Calculated properties

Task: estimate the r²SCAN result for MgAg2Au3 (Cmmm).
Answer: volume 17 Å³ per atom

Task: estimate the r²SCAN + SOC result for BaHfSe3 (C2/c).
Answer: valence spin splitting 0.00 meV, valence spin splitting coefficient α 0.00 eV Å, conduction spin splitting 0.00 meV and conduction spin splitting coefficient α 0.00 eV Å

Q: What does r²SCAN+rVV10 give for Hg5N4 (C2/m)?
A: The mean Bader basin volume (Hg) is 34.2 Å³ and the mean Bader basin volume (N) is 17.4 Å³.

Q: What does r²SCAN + SOC give for SrCoAuP (P4/nmm)?
A: The magnetic anisotropy constant is -0.23 MJ/m³ and the magnetic anisotropy energy is -0.11 meV per magnetic atom.

Q: What does r²SCAN+U give for strontium iron niobate (P4/mmm)?
A: The energy above hull is 25 meV/atom and the density is 5.51 g/cm³.

Q: What does r²SCAN+rVV10 give for Cs2AuVS4 (Fddd)?
A: The calculated least direct gap with spin-orbit coupling is 1.33 eV.

Task: estimate the r²SCAN result for MgAg8Al2 (C2/m).
Answer: calculated band gap 0.0 eV

Task: estimate the r²SCAN result for Ni9Ga2Al (P4/mmm).
Answer: quadrupole coupling size (Al) 0.309 MHz and highest NQR line (Al) 0.093 MHz

Q: What does r²SCAN give for CaY2Mg5 (I4/mmm)?
A: The plasma frequency is 3.42 eV, the rms Fermi velocity is 4.19 ×10⁵ m/s, the resistivity times mean free path is 19.3 ×10⁻¹⁶ Ω m², the lowest plasma frequency is 3.10 eV, the highest plasma frequency is 3.97 eV and the resistivity times mean free path along best axis is 15.0 ×10⁻¹⁶ Ω m².

Q: What does r²SCAN give for Tm6Ni2Sn (Immm)?
A: The shear modulus is 30.4 GPa, the Young's modulus is 79.1 GPa, the Poisson ratio is 0.30, the density is 9.61 g/cm³, the hydrostatic bulk modulus is 66.2 GPa and the universal anisotropy index is 0.10.

Task: estimate the r²SCAN result for MgNi2P (Cmcm).
Answer: resistivity times mean free path along worst axis 13.9 ×10⁻¹⁶ Ω m²

Task: estimate the r²SCAN result for Y3Pt7Si4 (C2/m).
Answer: mean Bader basin volume (Y) 13.7 Å³, mean Bader basin volume (Pt) 21.3 Å³ and mean Bader basin volume (Si) 11.9 Å³